First-principles data

Nb (P6<sub>3</sub>/mmc, no. 194)
functional: HISS
DOS within ~0.4 eV of E<sub>F</sub>: 0.554 states/eV per atom